Calculations on the V_O× defect (site 1 of 5) in CrPO5 (Cc, No. 9) (28-atom cell, chemical potentials of the pure elements) with DFT (r2SCAN) (remark: doubtful) yield a formation energy of 3.0 eV.

Calculations on the (001) surface of In2S2Se (C2/c) (6.0 Å film) with PET-OMAD-S (machine-learned potential) yield a surface energy of 0.3 J/m2.

Calculations on the Os_Ru defect in MgRuIn2 (Cmcm, No. 63) (1/6 substitution) with DFT (LDA) yield a N(E) within ~0.4 eV of E_F of 0.448 states/eV per atom.

With hybrid DFT (HSE06), we obtain for a vanadium substitutional on Sn (next to 2 S and 4 Te) in TiSn3S4Te4 (C2, No. 5) (1/6 substitution) an energy of substitution of -1.2 eV.